First-principles data

* C-doped Pca2₁ Hf0.5Zr0.5O2 with C substituting on 1.56% of the anion sublattice and compensating O vacancies on 1.56% of O sites, cell and ions relaxed to zero stress, single Hf16Zr16CO62 SQS cell, single-domain state, 1 along the long axis, 3 along P measured from the fluorite phase: DFT-HSE06 (remark: not checked against measurements) e33 -0.96 C m⁻², e31 -1.62 C m⁻², e32 -1.31 C m⁻², e15 -0.22 C m⁻², e24 0.69 C m⁻²
* Cd-doped wurtzite ZnS with Cd on 8.33% of cation sites, stress-free, Zn44Cd4S48 SQS supercell, one configuration, monodomain: DFT-HSE06 (remark: not checked against measurements) e33 0.18 C m⁻², e31 -0.14 C m⁻², e15 -0.10 C m⁻², clamped-film piezoelectric coefficient e31,f -0.20 C m⁻²
* polar orthorhombic (Pca21) ZrO2 with Ga on 12.5% of the cation sites and compensating vacancies on 3.12% of the O sites, (111) film at 0% biaxial strain, one quasi-random Zr28Ga4O62 cell, single domain, axis 1 the long one and 3 along the polarization as counted from fluorite: DFT-r2SCAN (remark: not checked against measurements; the polar phase is strongly distorted) e33 -0.93 C m⁻², e31 -0.52 C m⁻², e32 -2.00 C m⁻², e15 -0.15 C m⁻², e24 0.91 C m⁻²
* Pca2₁ HfO2 with Al on 12.5% and W on 6.25% of the cation sites, cell and ions relaxed to zero stress, single Hf26Al4W2O64 SQS cell, single-domain state, 1 along the long axis, 3 along P measured from the fluorite phase: r²SCAN+rVV10 (remark: not checked against measurements) e33 -2.07 C m⁻², e31 -3.41 C m⁻², e32 -2.15 C m⁻², e15 -0.64 C m⁻², e24 0.55 C m⁻²